Computed values

DFT (PBEsol) run on MgNbPt2 (P4/mmm), (110) surface, 10.1 Å film finished: vacuum work function = 4.44 eV
r2SCAN+SOC run on Zr6NbRh5 (001) (Immm), film 20.6 angstroms in thickness finished: vacuum work function = 4.04 eV
HISS run on ZrNi5Al4 (110) (P4/mmm), film 6.1 angstroms in thickness finished: vacuum work function = 4.49 eV
DFT (PBEsol) run on SrNi4Sn2, thin (101)-oriented layer, ~8 Å thick, outermost Ni replaced by Cu finished: vacuum work function = 3.71 eV
DFT-LDA run on PtAu (10-10) (P63/mmc), film 14.5 angstroms in thickness finished: vacuum work function = 5.84 eV
DFT (r2SCAN) run on CaZnSn (P63mc), (10-10) surface, 4.0 Å film finished: vacuum work function = 3.46 eV
DFT (r2SCAN) run on ScAuIn (P-62m), (10-10) surface, 4.4 Å film finished: vacuum work function = 4.05 eV
hybrid DFT (HSE06) run on Zr2Co3Al (10-10) (P63/mmc), film 4.4 angstroms in thickness (remark: doubtful) finished: vacuum work function = 3.37 eV